First-principles data

| Formula | Space group | System | Method | Result |
|---|---|---|---|---|
| La3SbO3 | C2/m | N on O's site, site 4i at 0.34 0 0.99, in the growth that favours it most | r²SCAN with HSE06 band edges | defect formation energy of the 0 charge state for E_F at the valence band edge 0.03 eV; defect formation energy of the -1 charge state for E_F at the valence band edge 0.04 eV |
| triclinic Ce6OsBr10 | P-1 | - | r²SCAN+U | principal component of the electric field gradient at the osmium site -55.4 ×10²¹ V/m²; EFG asymmetry (Os) 0.10; size of the Os NMR quadrupolar coupling C_Q 1151 MHz; highest ν_NQR(Os) 577 MHz |
| tetragonal BaMg4Au4 | P42/nmc | 197Au Mössbauer parameters | r2SCAN | Mössbauer quadrupole splitting of gold -2.09 mm/s; principal component of the electric field gradient at the gold site -18.4 ×10²¹ V/m²; EFG asymmetry (Au) 0.67 |
| orthorhombic CdZnO2 | Pmn21 | - | GW (G0W0@r²SCAN) | calculated VBM–CBM gap 1.56 eV |